Computed values

Formula, Space group, Method, Result
CuRh(SO4)2, "C2/m, no. 12", r2SCAN, shear modulus 26 GPa; Young's modulus 69 GPa
TiGeRuO6, "Pmn21, no. 31", r2SCAN, net moment 0.0 μB per atom
Sr2SnC3, Fmmm, r²SCAN+rVV10, density 4.01 g/cm³; energy above competing phases -9 meV/atom; cohesive energy 5.47 eV/atom; states at Fermi level 0.16 per eV per atom
NiPo, P4/nmm, r2SCAN, magnetisation μ0M in r2SCAN 0.00 T